* tetragonal VCr₂(001) slab (I4/mmm), 4.3 Å thick film: LDA (remark: doubtful) N(E) within ~0.2 eV of EF 1.406 states/eV per atom, spin polarisation of the electronic states near the Fermi level 14.65 %, maximum atom-resolved spin moment 1.604 μ_B
* chalcopyrite-type CuPN₂, P-site Rh (Rh_{P}), with 10% rhodium: HSE06 theoretical maximum bandgap in the neighbourhood of the Fermi energy 1.674 eV, theoretical HOMO-LUMO energy gap ΔEHL 1.232 eV
* ramsdellite titania, Ti-site Au (Au_{Ti}), on 1 of 8 sublattice sites: r²SCAN substitution energy 11.11 eV
* HfMo2O8 (P-3m1), sheet, 1 layer: rev-vdW-DF2 CBM depth below vacuum 5.62 eV